DFT results

| compound | symmetry | method | remark | top optical phonon [cm⁻¹] |
|---|---|---|---|---|
| AlB2-type HfB2 | P6/mmm | PW91 | without LO-TO splitting | 805 |